With LAK on r²SCAN geometries, we obtain for an In atom (neighbours O at 2.06, 2.12, 2.13, 2.17 and 2.51 Å; nearest metal In at 3.12 Å; 2.24 Å from the defect) at an O vacancy (charge +2; the missing O was bonded to 4 In; nearest metals In at 2.2 Å, In at 2.5 Å, In at 2.6 Å, In at 2.6 Å and In at 3.7 Å) in amorphous phase of In-Ga-Zn-O with 10:1:1 cation stoichiometry (remark: such values missed their lab check, which had only other elements; a learned potential made the glass) a ¹¹⁵In nuclear quadrupole coupling constant (C_Q) of 196 MHz and an EFG asymmetry parameter η of 0.50. With r²SCAN with semicore states, we obtain for an In atom (bonded to 5 O at 2.04 to 2.38 Å) in InGaZnO$_4$ (amorphous, low density, 4.75 g/cm³) (defect-free, melt-quenched sample 2) (remark: such values missed their lab check, which had only other elements; a learned potential made the glass) a ¹¹⁵In nuclear quadrupole coupling constant (C_Q) of -211 MHz. With HSE06 on r²SCAN geometries, we obtain for an In atom (bonded to 5 O; 3.50 Å from the defect) at interstitial H (charge -1; as H on metal; nearest metals In at 1.8 Å, Zn at 1.8 Å, In at 2.8 Å, Zn at 2.8 Å and Zn at 3.0 Å) in amorphous In-Ga-Zn oxide (In:Ga:Zn = 3:1:2) (remark: such values missed their lab check, which had only other elements; a learned potential made the glass; usually not the lowest form at this charge; includes a lasting rearrangement of the glass) a ¹¹⁵In nuclear quadrupole coupling constant (C_Q) of 308 MHz. With HSE06 on r²SCAN geometries, we obtain for an In atom (bonded to 6 O; to 5 O without the defect; 2.63 Å from the defect) at interstitial H (charge -1; as a hydroxyl; nearest metals In at 2.6 Å, In at 2.7 Å, In at 2.8 Å, In at 2.9 Å and In at 2.9 Å) in amorphous form of In$_2$O$_3$ (remark: such values missed their lab check, which had only other elements; a learned potential made the glass; it may ionize in a larger cell; metals trap two of the electrons, and in HSE06 such forms are almost never as stable as charge +1; includes a lasting rearrangement of the glass) a ¹¹⁵In nuclear quadrupole coupling constant (C_Q) of -350 MHz.